r²SCAN predicts that diffusion of the Si vacancy along the (103)[010] symmetric tilt grain boundary in C11b WSi2 (remark: not checked against measurements) has a defect segregation energy, E_seg, from the WSi₂ bulk to the boundary (negative for attraction) of -1.71 eV.